| Formula | Symmetry | Case | Theory | Remark | Result |
|---|---|---|---|---|---|
| H2HgF4 | C2/m | at 3 GPa | HSE06+D3 | doubtful: two programs disagree under rVV10 | calculated electronic band gap 4.29 eV |
| MnCuPtAu | Pmmm | - | AM05 | - | electronic DOS in a window of about ±0.4 eV centered on the Fermi energy 0.296 states/eV per atom; largest single-site spin moment (m_max) 3.874 μ_B |